bare, unpassivated (100) TiN, surface Ti atom (bonded to 5 N, and to N of the adsorbate; 0.1 Å below the adsorbate-free surface's top heavy atom) beside intact adsorbed NF3, coverage 0.86 per nm²
functional: RPBE ΔSCF on r²SCAN+rVV10 geometries
remark: its lab check passed, but had no case like this; at best metastable, as a reacted form is lower
Ti 2p3/2 core-level shift with respect to the substrate line: -0.03 eV

clean C54-TiSi<sub>2</sub>(001) slab, surface Ti atom (bonded to 6 Si, and to N of the adsorbate; 0.1 Å below the adsorbate-free surface's top heavy atom) beside adsorbed atomic N, coverage 0.64 per nm²
functional: r²SCAN ΔSCF on r²SCAN+rVV10 geometries
remark: its lab check passed, but had no case like this; the thin slab distorts; the surface is metastable, as it has a lower form
Ti 2p3/2 core-level shift with respect to the substrate line: 0.53 eV
initial-state component of the Ti 2p3/2 binding energy shift with respect to the substrate line: 0.84 eV
Ti 2p3/2 XPS shift due to final-state effects, measured from the substrate's own peak: -0.31 eV